the reaction AlH2F* → AlHF* + H* on Al-terminated γ-TiAl(110) | RPBE//rev-vdW-DF2 (remark: a bond is so stretched that an adsorbate may be little more than its pieces) | Ea from the adsorbed reactant: 0.16 eV
bare (110) face of tungsten, reaction HfCp(NMe2)3 → Hf(C5H5)(NMe2)2* + NMe2* (HfCp(NMe2)3 = (cyclopentadienyl)tris(dimethylamido)hafnium) at a full inhibitor layer of methanethiol (bound by MeSH → CH3S* + ½ H2; 8.1 per nm²), less one molecule per cell,, in-plane cell area 1.48 nm², pressure of the gas 10 Pa | transition-state theory on optB88-vdW//r2SCAN+rVV10 (remark: not checked against measurements; from a constrained structure, not a true saddle; the final products' energy is unknown; the reference layer relaxed to a lower form; with estimated vibrations) | log10 of the net rate per site in s⁻¹ at 150 °C, ignoring competing reactions: -56.5 | log10 of the net rate per site in s⁻¹ at 250 °C, ignoring competing reactions: -47.1 | log10 of the net rate per site in s⁻¹ at 350 °C, ignoring competing reactions: -40.6
the reaction MoCl4* → MoCl3* + Cl* on Mo(110) precovered with 10.7 H per nm², 1.12 nm² cell | harmonic transition-state theory on rev-vdW-DF2 (remark: this method missed its lab check on clean surfaces' barriers; it may split as it lands; may be too fast, as any rise to the separated fragments isn't counted) | log10(kf/s⁻¹) at 200 °C: 9.9 | log10(kf/s⁻¹) at 300 °C: 10.4 | log10(kf/s⁻¹) at 400 °C: 10.7
NiCl2 surface with (10-14) orientation, reaction Ni* + DME(g) → Ni(DME)* (DME = 1,2-dimethoxyethane) at a top Ni atom (originally bonded to 5 Cl), surface unit cell of 1.44 nm² | RPBE//r2SCAN+rVV10 (remark: not checked against measurements) | ligand-uptake reaction energy: 0.32 eV
loss of one CH3CH(CH2)CH3 ligand from Ti(CH3CH(CH2)CH3)Cl3* to form TiCl3* and CH3CH(CH2)CH3* on aluminum-terminated Al3Ti(110) | r2SCAN+rVV10//rev-vdW-DF2 (remark: this method puts whole depositions too far uphill; may include the slab's own magnetism) | energy change of the surface reaction, each species adsorbed on its own: 0.23 eV
the reaction CuO(dmap)* → Cu(dmap)* + O* on Cu(111), dmap: 1-dimethylamino-2-propoxide | optB88-vdW//rev-vdW-DF2 (remark: this method puts whole depositions too far uphill) | energy change of the surface reaction, each species adsorbed on its own: 0.20 eV
H2S adsorbate on a clean NiO(100) substrate, molecular adsorbate, areal density 0.73 nm⁻² | r2SCAN+rVV10 (remark: no Hubbard U) | E_def,surf: 0.08 eV | adsorbate deformation energy: 0.00 eV | adsorbate-surface interaction energy E_int at the adsorbed geometry: -0.76 eV | adsorption energy contribution from nonlocal vdW correlation: -0.18 eV | change in vibrational zero-point energy (ZPE) due to adsorption: 0.06 eV | highest harmonic vibrational frequency of the adsorbate: 2664 cm^-1
amorphous In2O3, O atom (bonded to 4 In; 3.11 Å from the defect) at an O vacancy (charge +2; the missing O was bonded to 3 In; nearest metals In at 2.1 Å, In at 2.1 Å, In at 2.3 Å, In at 3.5 Å and In at 3.6 Å) | r2SCAN (remark: such values missed their lab check; a learned potential made the glass; includes a lasting rearrangement of the glass; the sign means little, as η is near 1) | ¹⁷O QCC (C_Q): -1.80 MHz | electric-field-gradient (EFG) asymmetry η: 0.99
gaseous WF3Cl3⁺, doublet, cation of: trichlorotrifluorotungsten | ωB97X-D3(BJ) | Hirshfeld charge q(W): 0.86 e | minimum Hirshfeld atomic charge q(F): -0.11 e | most positive F net atomic charge by Hirshfeld partitioning: -0.08 e | minimum Hirshfeld atomic charge q(Cl): 0.14 e | most positive Cl net atomic charge by Hirshfeld partitioning: 0.16 e | integrated spin density on the W atom (Hirshfeld partitioning): 0.00
Al0.25Ga0.75N (10-10) surface, otherwise clean, reaction CH3* + H* → CH4(g) (recombinative desorption) at two bonded surface atoms (Ga-CH3 and N-H), surface cell area 1.29 nm² | transition-state theory on ωB97M-V//r2SCAN+rVV10 (remark: r2SCAN+rVV10 missed its lab check on barriers; one random arrangement of the alloy) | log₁₀ of the first-order rate constant for barrier crossing at 700 °C, in s⁻¹: -0.1 | log₁₀ of the first-order rate constant for barrier crossing at 900 °C, in s⁻¹: 2.1 | log₁₀ of the first-order rate constant for barrier crossing at 1100 °C, in s⁻¹: 3.7
a 3-layer stack of BN in Ab Bc Ab stacking, sites lettered from the bottom, anions in capitals | r2SCAN+rVV10 (remark: not checked against measurements) | interlayer binding energy Eb per interface: 20.75 meV/Å²
reaction Ta(CH3O)* → Ta* + CH3O* on N-terminated ε-TaN(10-11) | r2SCAN+rVV10//rev-vdW-DF2 (remark: the same calculation in rev-vdW-DF2 missed its lab check) | Ea from the adsorbed reactant: 1.31 eV
wurtzite GaN alloyed with In at 16.7% of the cation sites, (0001) film, equibiaxial strain -2%, one SQS realization (Ga40In8N48), single polarization domain | r2SCAN+rVV10 (remark: not checked against measurements) | piezoelectric modulus e33: 0.66 C/m² | piezoelectric modulus e31: -0.67 C/m² | piezoelectric modulus e15: -0.45 C/m² | piezoelectric modulus e31,f of a laterally clamped film: -0.85 C/m²
ordered Hf0.5Zr0.5O2 (P-1), interstitial tungsten, alloy with ordered site occupancies | r2SCAN with HSE06 band edges (remark: a lower state may be missing; a further charge may be stable) | highest stable charge q: 6 e | lower limit of the stable charge states: 0.00 e
H⁻ + IrCl2⁺ ion-pair channel of gas-phase IrHCl2 under electron impact | r2SCAN-D4//ωB97X-D3(BJ) (remark: not checked against measurements) | minimum energy thermochemically required for the reaction at 0 K: 11.87 eV
gas-phase reaction Y(allyl)3 → Y(allyl)2 + allyl | a collision-limit estimate on PBE0-D3(BJ) (remark: not checked against measurements) | log10 of the upper-bound first-order rate constant (s⁻¹) in the high-pressure limit at 200 °C: -12.5 | log10 of the upper-bound first-order rate constant (s⁻¹) in the high-pressure limit at 300 °C: -6.8 | log10 of the upper-bound first-order rate constant (s⁻¹) in the high-pressure limit at 400 °C: -2.9